Calculated properties

Calculations on TlPb2Nb3O10 [Pmc21] with r²SCAN (remark: or more) yield an electron effective mass in the heaviest direction of 50 m_e.